* 4H-SiC, copper on the silicon site (CuSi), 4H polytype, Si(h) site, q = -2, S = 1/2, symmetry ~Cs: PBEsol on HSE06 geometries total spin-up minus spin-down population of the C atoms 0.59 electrons, total spin-up minus spin-down population of the Cu atoms 0.32 electrons, total spin-up minus spin-down population of the Si atoms 0.09 electrons